Computed values

Zn2Au4FeMn (P4/mmm)
functional: DFT-r2SCAN
net moment: 0.93 μB/atom